{"compound": "Mg2SiGeP2As2", "space_group": "C2", "method": "MGGAC", "CBM effective mass [m_0]": 0.37}
{"compound": "BaSrSnO4", "space_group": "Cmcm, no. 63", "method": "PBEsol+D3", "CBM effective mass [m_0]": 0.36}